At the r2SCAN+rVV10 shifted to the HSE06 gap level, RbLiCdS2 in I-4m2 shows a refractive index at 589 nm (across c) of 2.17 and a refractive index at 589 nm (along c) of 2.14. According to r2SCAN shifted to the HSE06 gap, Na2Sc(CO3)(PO4) in P21/m has a refractive index at 589 nm (along b) of 1.54, a refractive index at 589 nm (nearly perpendicular to the bc plane) of 1.58 and a refractive index at 589 nm (at 8° from c) of 1.63. According to r2SCAN shifted to the HSE06 gap, Ga2O6SnSr in No. 148 has a refractive index at 589 nm (across c) of 1.82 and a refractive index at 589 nm (along c) of 1.76. At the r2SCAN shifted to the HSE06 gap level, Ce2N4SrZn in No. 63 shows a refractive index at 589 nm (along a) of 3.11, a refractive index at 589 nm (along b) of 3.05 and a refractive index at 589 nm (along c) of 3.04. At the r2SCAN+U shifted to the HSE06 gap level, CeAsO3 in P21/c shows a refractive index at 589 nm (along b) of 2.00, a refractive index at 589 nm (at 34° from a) of 2.01 and a refractive index at 589 nm (at 47° from c) of 2.05. According to r2SCAN+U shifted to the HSE06 gap, KMoO8P2 in No. 14 has a refractive index at 589 nm (along b) of 1.72, a refractive index at 589 nm (nearly perpendicular to the bc plane) of 1.73 and a refractive index at 589 nm (at 7° from c) of 1.84. At the r2SCAN shifted to the HSE06 gap level, Na3Ag5F8 in R-3m shows a refractive index at 589 nm (across c) of 1.73 and a refractive index at 589 nm (along c) of 1.72. At the r2SCAN shifted to the HSE06 gap with spin–orbit coupling level, BrCaCs2I3 in No. 71 shows a refractive index at 589 nm (along a) of 1.79, a refractive index at 589 nm (along b) of 1.81 and a refractive index at 589 nm (along c) of 1.82.